Computed values

## CuAl2-type FeGe2(101) surface, 3.7 Å film
DFT-PBE results
remark: not the ground state
density of states N(E) averaged over approximately EF ± 0.2 eV: 0.632 states/eV per atom
spin polarization near the Fermi level: -25.93 %
largest single-site spin moment (m_max): 1.885 μ_B

## WMoGe2Si2(100) surface (Cmmm), 4.7 Å film
DFT-PBE results
density of states N(E) averaged over approximately EF ± 0.2 eV: 0.715 states/eV per atom

## IrCu (P-6m2)
WC results
density of states N(E) averaged over approximately EF ± 0.2 eV: 1.166 states/eV per atom
average Fermi velocity: 3.060 10⁵ m/s

## RuCuAl4(100) surface (I422), 8.9 Å film
rev-vdW-DF2 results
density of states N(E) averaged over approximately EF ± 0.2 eV: 0.531 states/eV per atom

## CaZn2Sb2 (P-3m1)
DFT-PBEsol results
remark: doubtful
density of states N(E) averaged over approximately EF ± 0.2 eV: 0.045 states/eV per atom

## Al2Cu(100) surface (C2/m), 4.0 Å film
DFT (LDA) results
density of states N(E) averaged over approximately EF ± 0.2 eV: 0.441 states/eV per atom

## LaCu2 (P6/mmm), (11-20) surface, 6.4 Å film
DFT-PBE results
density of states N(E) averaged over approximately EF ± 0.2 eV: 0.915 states/eV per atom

## TiGeSi(010) surface (C2/c), 8.4 Å film
DFT-PBEsol results
density of states N(E) averaged over approximately EF ± 0.2 eV: 0.576 states/eV per atom

## PdNiSi2 (Pmn21)
DFT (LDA) results
density of states N(E) averaged over approximately EF ± 0.2 eV: 0.291 states/eV per atom

## MoGeSi(110) surface (I4mm), 4.6 Å film
DFT-PBEsol results
density of states N(E) averaged over approximately EF ± 0.2 eV: 0.747 states/eV per atom

## Ru2PtNi(110) surface (Pmmm), 6.5 Å film
DFT-PBEsol results
density of states N(E) averaged over approximately EF ± 0.2 eV: 1.486 states/eV per atom

## rutile VO2(100) surface (P42/mnm), 4.5 Å film
DFT-PBEsol results
density of states N(E) averaged over approximately EF ± 0.2 eV: 0.388 states/eV per atom
spin polarization near the Fermi level: 97.09 %
largest single-site spin moment (m_max): 1.020 μ_B

## PtNiAl3(11-20) surface (P3m1), 8.2 Å film
DFT-r2SCAN results
density of states N(E) averaged over approximately EF ± 0.2 eV: 0.316 states/eV per atom

## RuIr(110) surface (P4/mmm), 5.7 Å film
DFT-PBE results
density of states N(E) averaged over approximately EF ± 0.2 eV: 1.374 states/eV per atom

## C54 TiSi2(010) surface, 4.1 Å film
DFT (LDA) results
density of states N(E) averaged over approximately EF ± 0.2 eV: 0.748 states/eV per atom

## Ta3Nb2(001) surface (C2/m), 15.4 Å film
DFT (LDA) results
density of states N(E) averaged over approximately EF ± 0.2 eV: 1.139 states/eV per atom